Computed values

Crystal, Symmetry, System, Theory, Remark, Result
HfSiO4, I4_1/amd, "Hf vacancy defect, charge 0, atom: O with 1 O at 1.49 Å and 1 Si at 1.70 Å, 1.9 Å from the defect", r2SCAN, -, O Bader charge q (ground state) -0.78 e; Bader charge difference Δq of O (defective minus pristine crystal) 0.70 e
beta-Ga2O3, C2/m, "C interstitial defect, in the q = +4 charge state", r2SCAN, -, average partial charge from Bader analysis of 2 oxygen atoms 3.0 Å away from the defect center -1.30 e; average partial charge from Bader analysis of 2 gallium atoms 3.2 Å away from the defect center 2.00 e; average partial charge from Bader analysis of 2 oxygen atoms 3.4 Å away from the defect center -1.28 e; Bader charge of one O atom 3.8 Å from the defect center -1.29 e
alpha-quartz SiO2, P3221, "Mg on Si's site next to Sn on Si's site, charge -2, atom: O with 1 Sn at 1.87 Å and 1 Mg at 1.93 Å, 1.9 Å from the defect", r2SCAN, -, O Bader charge q (ground state) -1.24 e; Bader charge difference Δq of O (defective minus pristine crystal) 0.38 e
rutile SnO2, P42/mnm, "F on O's site, charge +1, atom: O with 3 Sn at 2.04 to 2.11 Å and 1 F at 2.60 Å, 2.6 Å from the defect", r2SCAN, -, O Bader charge q (ground state) -1.27 e; Bader charge difference Δq of O (defective minus pristine crystal) 0.02 e
AlNi3, Pm-3m, "O interstitial defect, lowest-energy site, O coordinated by 4 Ni and 2 Al", r2SCAN, "run without spin, though r2SCAN would give the crystal moments", Bader charge on O -1.39 e; volume of the O atom's Bader basin 8.5 Å3
ZnGaInO4, P2/m, "vacancy–H complex (Vac_{Zn}–H_{i}), row-ordered Ga/Zn, charge state -1", r2SCAN, -, Bader charge of one O atom 1.4 Å from the defect center -1.33 e; Bader charge of one O atom 2.1 Å from the defect center -1.29 e; average partial charge from Bader analysis of 2 oxygen atoms 2.2 Å away from the defect center -1.28 e; Bader charge of one O atom 3.0 Å from the defect center -1.29 e; average partial charge from Bader analysis of 3 indium atoms 3.2 Å away from the defect center 1.94 e; average partial charge from Bader analysis of 2 zinc atoms 3.3 Å away from the defect center 1.33 e
clean NiAl(110) slab, -, "O atom (in CO; bonded to C) of reacted Cr(CO)6 (split into C5CrO5 (on Al and Ni) and CO (on Ni)), at a coverage of 1.08/nm²", r2SCAN on r2SCAN+rVV10 geometries, other products may be lower, "ground-state q_Bader(O) -1.12 e; final-state partial charge on O from Bader analysis, including the charge of the core hole -0.71 e; extra electrons in the adsorbate's Bader volumes with the core hole relative to the ground state (overestimate of charge transfer) 1.04"
ZrHfO4, Pc, "Al-on-Zr substitution, polar orthorhombic phase, Hf and Zr in alternate (001) planes, charge -1, atom: O with 1 Zr at 2.02 Å and 2 Hf at 2.02 to 2.12 Å, 2.8 Å from the defect", r2SCAN, -, O Bader charge q (ground state) -1.27 e; Bader charge difference Δq of O (defective minus pristine crystal) 0.07 e
anatase TiO2, I4_1/amd, "F–Y complex (F_{O}–Y_{Ti}), in the q = 0 charge state", r2SCAN, -, average partial charge from Bader analysis of 2 oxygen atoms 3.8 Å away from the defect center -1.17 e; Bader charge of one O atom 4.0 Å from the defect center -1.14 e; Bader charge of one Ti atom 4.1 Å from the defect center 2.32 e; average partial charge from Bader analysis of 2 oxygen atoms 5.0 Å away from the defect center -1.16 e
a-Al2O3 between two Mo(110) contacts (6.2 extra O/nm²), -, O atom (bonded to 3 Al at 1.72 to 1.82 Å; 2.4 Å from the defect's centre; 3.5 Å into the amorphous Al2O3 from the electrode's outer plane) at an O vacancy (3.9 Å into the amorphous Al2O3 from the electrode's outer plane) in a stack, r2SCAN, "one small model of the interface; the stack has a lower, rebuilt form; includes a wider rearrangement of the stack", q_Bader(O) in the ground state -1.74 e; occupancy gain of the atom carrying the core hole (states within about ±1 eV of EF) 0.00
Cu2O, Pn-3m, "vacancy of Cu next to interstitial H, charge 0, atom: O with 1 H at 1.04 Å and 3 Cu at 1.89 Å, 1.0 Å from the defect", r2SCAN, -, O Bader charge q (ground state) -1.22 e; Bader charge difference Δq of O (defective minus pristine crystal) -0.12 e
(-111)-oriented monoclinic HfO2 after surface hydroxylation (2.3 × 10¹⁴ terminal and 2.3 × 10¹⁴ bridging OH groups/cm²), -, "surface O atom (bonded to 2 Hf; 0.7 Å below the adsorbate-free surface's top heavy atom) beside the adsorbed product of the step O-H* + (O)2Hf(C5H5)(NMe2)* → (O)3Hf(C5H5)* + HNMe2 (earlier: HfCp(NMe2)3 binds at O-H and loses NMe2 as HNMe2, then the grafted group loses NMe2 as HNMe2 to another O-H), at a coverage of 0.76/nm²", r2SCAN on r2SCAN+rVV10 geometries, the product may have lower forms, "ground-state q_Bader(O) -1.20 e; final-state partial charge on O from Bader analysis, including the charge of the core hole -0.72 e"
monoclinic HfO2(010) between TiN(001) electrodes with 7.5 more O per nm², -, O atom (bonded to 4 Ti at 2.00 to 2.31 Å; 0.3 Å from the defect's centre; 0.3 Å into the electrode from the electrode's outer plane) at an N vacancy (in the electrode's outer plane) in a stack, r2SCAN, one small model of the interface; includes a wider rearrangement of the stack; atoms move off their sites, q_Bader(O) in the ground state -1.32 e
adsorbate-free Mo (110) facet, -, "O atom (bonded to C, and to Mo of the surface; accepting an H bond from O) of intact adsorbed acetylacetone (enol), at a coverage of 0.89/nm²", r2SCAN on r2SCAN+rVV10 geometries, -, "ground-state q_Bader(O) -1.16 e; final-state partial charge on O from Bader analysis, including the charge of the core hole -0.74 e; extra electrons in the adsorbate's Bader volumes with the core hole relative to the ground state (overestimate of charge transfer) 0.70"
hydrogen-passivated Si0.5Ge0.5(100)-2×1 surface (one H on each dimer atom), -, "O atom (in C4H12HfO4; bonded to C and Hf; O-C 1.40 Å, O-Hf 1.92 Å; one of 2 alike) of reacted Hf(OMe)4 (inserted into a surface Ge-Si bond), at a coverage of 0.82/nm²", r2SCAN on r2SCAN+rVV10 geometries, one random arrangement of the alloy; other products may be lower, "ground-state q_Bader(O) -1.22 e; final-state partial charge on O from Bader analysis, including the charge of the core hole -0.70 e; extra electrons in the adsorbate's Bader volumes with the core hole relative to the ground state (overestimate of charge transfer) 0.23; initial-state O 1s CLS range over like atoms (max − min) 0.05 eV"
adsorbate-free Rh (111) facet, -, "O atom (in O3Ru; bonded to Ru, and to Rh of the surface; one of 2 alike) of reacted RuO4 (split into O3Ru (on Rh) and O (on Rh)), at a coverage of 1.01/nm²", r2SCAN on r2SCAN+rVV10 geometries, other products may be lower, "ground-state q_Bader(O) -0.73 e; final-state partial charge on O from Bader analysis, including the charge of the core hole -0.57 e; extra electrons in the adsorbate's Bader volumes with the core hole relative to the ground state (overestimate of charge transfer) 0.89"
clean RuAl(110) slab, -, "O atom (bonded to C, and to Al of the surface; accepting an H bond from O) of intact adsorbed acetylacetone (enol), at a coverage of 1.00/nm²", r2SCAN on r2SCAN+rVV10 geometries, -, "ground-state q_Bader(O) -1.33 e; final-state partial charge on O from Bader analysis, including the charge of the core hole -0.82 e; extra electrons in the adsorbate's Bader volumes with the core hole relative to the ground state (overestimate of charge transfer) 0.61"
clean GaAs(110) slab, -, "O atom (in ClMoO2; bonded to Mo, and to Ga of the surface; one of 2 alike) of the adsorbed product of the step MoO2Cl2 → MoO2Cl* + Cl*, at a coverage of 0.74/nm²", r2SCAN on r2SCAN+rVV10 geometries, the product may have lower forms, ground-state q_Bader(O) -0.93 e
rutile GeO2, P4_2/mnm, "As-on-Ge substitution, in the q = +1 charge state", r2SCAN, -, average partial charge from Bader analysis of 4 oxygen atoms 1.8 Å away from the defect center -1.23 e; average partial charge from Bader analysis of 2 oxygen atoms 1.9 Å away from the defect center -1.24 e; average partial charge from Bader analysis of 2 germanium atoms 2.9 Å away from the defect center 2.58 e; average partial charge from Bader analysis of 4 oxygen atoms 3.3 Å away from the defect center -1.29 e; average partial charge from Bader analysis of 3 oxygen atoms 3.4 Å away from the defect center -1.29 e
Ni2Si, Pnma, "O interstitial defect, lowest-energy site, O coordinated by 2 Si and 4 Ni", r2SCAN, -, Bader charge on O -1.57 e; volume of the O atom's Bader basin 9.0 Å3
gaseous hexafluoroacetylacetone (enol) (Hhfac), -, "O atom (bonded to C; accepting an H bond from O), free gas-phase molecule", r2SCAN on r2SCAN+rVV10 geometries, -, "ground-state q_Bader(O) -1.13 e; final-state partial charge on O from Bader analysis, including the charge of the core hole -0.67 e"
clean m-ZrO2(-111), -, "O atom (bonded to C; one of 3 alike) of intact adsorbed Mo(CO)6, at a coverage of 0.75/nm²", r2SCAN on r2SCAN+rVV10 geometries, -, "ground-state q_Bader(O) -1.16 e; final-state partial charge on O from Bader analysis, including the charge of the core hole -0.69 e; extra electrons in the adsorbate's Bader volumes with the core hole relative to the ground state (overestimate of charge transfer) 0.14; initial-state O 1s CLS range over like atoms (max − min) 0.53 eV"
"TiN(111), with a full layer of O in the places of the next N, and H on one O in three", -, "surface O atom (bonded to 3 Ti; accepting an H bond from N; 0.1 Å below the adsorbate-free surface's top heavy atom; one of 3 alike) beside reacted Mo(NMe2)4 (turned into C8H27MoN4 (with H3 from the slab, on O)), coverage 1.08 per nm²", r2SCAN on r2SCAN+rVV10 geometries, an idealized termination; other products may be lower, "ground-state q_Bader(O) -1.24 e; final-state partial charge on O from Bader analysis, including the charge of the core hole -0.81 e; initial-state O 1s CLS range over like atoms (max − min) 0.06 eV"
"bare, unpassivated (0001) surface of the α polymorph of Al2O3", -, "surface O atom (bonded to 3 Al, and to Ta of the adsorbate; level with the adsorbate-free surface's top heavy atom; one of 3 alike) beside intact adsorbed TaCl5, at a coverage of 0.73/nm²", r2SCAN on r2SCAN+rVV10 geometries, -, "ground-state q_Bader(O) -1.54 e; final-state partial charge on O from Bader analysis, including the charge of the core hole -0.93 e; initial-state O 1s CLS range over like atoms (max − min) 0.53 eV"